First-principles data

[PBEsol] ScInSiGeO7 (P1, #1) (remark: doubtful: it includes the strain energy of another functional's geometry): mixing enthalpy with respect to C2 ScInSi2O7 and C2 ScInGe2O7 = 5.015 meV per atom